CuAlOSe (space group P4/nmm)
functional: r2SCAN
rigidity modulus: 37 GPa
Young's modulus E: 100 GPa